DFT results

PrKF4(100) surface in Pnma (outermost layer a half-occupied layer of F, subsurface 2 F and F, from the bulk band edges) was studied in r2SCAN meta-GGA (remark: 4f levels left out), where its electron affinity χ equals 0.47 eV.